zinc-blende InP [F-43m], N on P's site, charge 0, Td symmetry by HSE06 at r²SCAN's lattice => average N–In bond length (4 bonds of the defect N, 64-site supercell, single k-point) 2.257 Å